Simulation summary

We ran PBEsol+DMFT at 600 K with a fixed double counting, paramagnetic on Zn2Ni3La (space group P6/mmm, hexagonal) and found that its paramagnet's gap by DMFT is 0.0 eV, its mass enhancement by DMFT is 1.2, its electronic heat capacity coefficient γ by DMFT, per formula unit is 9.2 mJ/(mol K²), its largest instantaneous local moment along one axis by DMFT is 0.97 μB and its paramagnet's largest lasting local moment along one axis by DMFT is 0.0 μB.